First-principles data

Compound & System & Functional & Bader charge of Cd (mean over 2 atoms 2.9 Å from the defect's centre) [e] & Bader charge of Te (one atom 3.7 Å from the defect's centre) [e] & Bader charge of Te (mean over 2 atoms 3.9 Å from the defect's centre) [e] & Bader charge of Cd (one atom 3.9 Å from the defect's centre) [e] & Bader charge of Te (mean over 4 atoms 4.5 Å from the defect's centre) [e] & Bader charge of Cd (mean over 2 atoms 4.9 Å from the defect's centre) [e] \\
\hline
cadmium(II) telluride (CdTe) & vacancy–fluorine defect pair (V$_{Cd}$–F$_{Te}$), q = -1 & r2SCAN & 0.81 & -0.53 & -0.52 & 0.59 & -0.60 & 0.58 \\